Simulation summary

When hexagonal barium oxide chloride (Ba4OCl6) (space group P6_3mc) is calculated with r²SCAN and r²SCAN+rVV10, the maximum Pockels coefficient r_max is 0.52 pm/V, the (n³r)_max is 2.69 pm/V and the maximum n³r/ε with ε along the applied field is 0.34 pm/V.

We ran r2SCAN on tetragonal V4Ag2CaO12 (space group P4/nbm) (temperature: 300 K) and found that its phonon thermal conductivity in the a direction inside one 100 nm grain is 1.5 W/m·K, its lattice thermal conductivity along the b axis within a single 100 nm grain is 1.5 W/m·K and its lattice thermal conductivity along the c axis within a single 100 nm grain is 1.6 W/m·K.

We ran r2SCAN on hexagonal tantalum disilicide and found that its first moment of the normalized tantalum partial phonon density of states is 157 cm⁻¹ and its first moment of the normalized silicon partial phonon density of states is 312 cm⁻¹.

We ran r²SCAN+rVV10 on tetragonal AlGaBaS4 (space group P4/nbm) (temperature: 600 K) and found that its κ-weighted median phonon group velocity for transport along the least conductive direction is 1.6 km s⁻¹ and its median lifetime of phonons carrying heat along the worst-conducting direction is 8.2 ps.

We ran r²SCAN+rVV10 on trigonal Lu2CAt2 (space group P-3m1) and found that its Lu root mean square displacement (1D RMSD) at 298 K is 0.088 angstrom, its C root mean square displacement (1D RMSD) at 298 K is 0.095 angstrom and its At root mean square displacement (1D RMSD) at 298 K is 0.095 angstrom.

When InAl4Sb5 (space group Imm2) is calculated with r²SCAN + spin-orbit coupling, the intrinsic electron or hole concentration at 600 K is 6.1e+14 cm^-3 and the intrinsic electron or hole concentration at 900 K is 5.9e+16 cm^-3.

When rhombohedral Ag6SbAsS6 (space group R3) is calculated with r2SCAN, the vibrational Helmholtz energy A_vib at 50 K is 25 meV per atom, the vibrational Helmholtz energy A_vib at 100 K is 16 meV per atom, the vibrational Helmholtz energy A_vib at 200 K is -13 meV per atom, the vibrational Helmholtz energy A_vib at 298 K is -53 meV per atom, the vibrational Helmholtz energy A_vib at 600 K is -220 meV per atom and the vibrational Helmholtz energy A_vib at 1000 K is -499 meV per atom.

We ran r2SCAN on tetragonal Pd3NiS4 (space group P4_2/m) and found that its phonon band centre is 244 cm⁻¹, its Debye temperature from the first moment of the phonon density of states is 468 K, its largest frequency gap in the phonon band structure is 78 cm⁻¹, its zero-point energy (ZPE) is 45.4 meV per atom and its heat capacity per unit mass at constant volume and 298 K is 0.345 kJ/(kg K).

We ran r²SCAN+rVV10 on monoclinic Ba6TeSe5 (space group C2/m) (temperature: 300 K) and found that its phonon thermal conductivity in the a direction inside one 100 nm grain is 3.3 W/m·K, its lattice thermal conductivity along the b axis within a single 100 nm grain is 2.9 W/m·K and its lattice thermal conductivity along the c axis within a single 100 nm grain is 3.3 W/m·K.

We ran r2SCAN on monoclinic AlLa2N3 (space group C2/c) and found that its electron–LO-phonon coupling constant αe is 1.96, its e⁻ polaron binding energy is 119 meV, its electron effective mass including polaronic renormalisation is 2.0 m_0 and its ⟨ħω_LO⟩ is 59 meV.

When trigonal ordered Mg0.2Zn0.8S (space group P3m1) is calculated with r2SCAN (remark: signs depend on the cell's orientation), the electronic contribution to the Pockels coefficient r33 is 1.06 pm/V, the electronic contribution to the Pockels coefficient r13 is -0.51 pm/V, the electronic contribution to the Pockels coefficient r51 is -0.51 pm/V and the electronic contribution to the Pockels coefficient r22 is 0.26 pm/V.

When n-type carriers in triclinic CdCON2H4Cl2 (space group P-1) is calculated with HSE06 + spin-orbit coupling, the thermoelectric power (TEP) at 900 K with doping of 1e+18 per cubic centimetre is -571 uV/K, the thermoelectric power (TEP) at 900 K with doping of 1e+19 per cubic centimetre is -374 uV/K, the thermoelectric power (TEP) at 900 K with doping of 1e+20 per cubic centimetre is -186 uV/K and the thermoelectric power (TEP) at 900 K with doping of 1e+21 per cubic centimetre is -43 uV/K.

We ran r²SCAN + spin-orbit coupling on p-type conduction in tetragonal Sr3GeO5 (space group P4/ncc) and found that its thermoelectric power (TEP) at 900 K with doping of 1e+18 per cubic centimetre is 874 uV/K, its thermoelectric power (TEP) at 900 K with doping of 1e+19 per cubic centimetre is 676 uV/K, its thermoelectric power (TEP) at 900 K with doping of 1e+20 per cubic centimetre is 478 uV/K and its thermoelectric power (TEP) at 900 K with doping of 1e+21 per cubic centimetre is 278 uV/K.

We ran r2SCAN on corundum-type Nb2Mg4O9 (remark: without LO-TO splitting) and found that its highest optical phonon frequency at Γ is 807 cm⁻¹.

When monoclinic rhenium dioxytrifluoride (ReO2F3) (space group P2_1/c) is calculated with r²SCAN and r²SCAN+rVV10, the optical permittivity ε_opt is 2.75, the vibrational part of the static dielectric constant is 2.88, the refractive index is 1.66, the Δn is 0.120, the reflectance in the transparent region below the gap is 0.062 and the optical polarizability is 6.93 Å³ per formula unit.

When cubic Ir2In2O7 (space group Fd-3m) is calculated with r2SCAN (remark: without LO-TO splitting), the highest optical phonon frequency at Γ is 737 cm⁻¹.

We ran r²SCAN+U and HSE06 on tetragonal SnCrAsO6 (space group P4_2nm) and found that its elastic modulus c11 is 296 GPa, its elastic modulus c12 is 193 GPa, its elastic modulus c13 is 149 GPa, its elastic modulus c33 is 501 GPa, its elastic modulus c44 is 121 GPa and its elastic modulus c66 is 230 GPa.

When n-type carriers in orthorhombic Bi2BaSe4 (space group Cmcm) is calculated with HSE06 + spin-orbit coupling, the maximum power factor per unit relaxation time (PF/τ) for Seebeck magnitudes ≥ 100 μV/K at 600 K is 4.7 ×10¹⁰ W/(m K² s) and the maximum power factor per unit relaxation time (PF/τ) for Seebeck magnitudes ≥ 100 μV/K at 900 K is 10 ×10¹⁰ W/(m K² s).

We ran r²SCAN+U on monoclinic CaMn3O13P3 (space group P2_1/m) (temperature: 600 K) and found that its phonon thermal conductivity is 1.6 W/m·K, its phonon thermal conductivity of the isotopically pure crystal is 1.6 W/m·K, its polycrystalline lattice thermal conductivity (100 nm grain size) is 1.5 W/m·K, its thermal diffusivity of the lattice is 0.50 mm²/s, its ρc_v is 3.11 MJ/(m³ K) and its specific-heat-weighted anharmonic phonon linewidth in percent of frequency is 7.6.

When rhombohedral Ba7HfB6O18 (space group R-3) is calculated with r2SCAN, the low-frequency dielectric constant is 12.2.

We ran r2SCAN on eta-Sn4Au (space group Ccce) and found that its relative increase in electrical resistivity with temperature at 300 K is 0.34 % per K, its resistivity ρ at T = 77 K is 7.3 μΩ·cm, its 8 nm wire resistivity at 300 K along the best of three axes is 45 μΩ·cm, its current-weighted electron mean free path at 300 K is 5.1 nm, its Drude momentum relaxation time at 300 K is 5.0 fs and its electronic thermal conductivity LσT at 300 K (Wiedemann–Franz) is 23 W/m·K.

We ran r2SCAN on rhombohedral uranium oxide tetrafluoride (UOF4) (space group R3m) (remark: without LO-TO splitting) and found that its highest optical phonon frequency at Γ is 916 cm⁻¹.

When monoclinic MgCu2SiSe3S (space group Cm) (temperature: 300 K) is calculated with r2SCAN, the phonon thermal conductivity is 4.6 W/m·K, the phonon thermal conductivity of the isotopically pure crystal is 4.6 W/m·K, the polycrystalline lattice thermal conductivity (100 nm grain size) is 2.1 W/m·K, the thermal diffusivity of the lattice is 2.6 mm²/s, the ρc_v is 1.79 MJ/(m³ K) and the specific-heat-weighted anharmonic phonon linewidth in percent of frequency is 2.5.

When triclinic C18H10Ca2CuO14 (space group P-1) is calculated with r²SCAN+rVV10 and HSE06, the vibrational frequency with the highest IR intensity is 3300 cm⁻¹, the infrared intensity IIR of the strongest IR-active phonon is 3257 km/mol, the infrared intensity sum is 22819 km/mol and the highest polar longitudinal optical phonon frequency is 3751 cm⁻¹.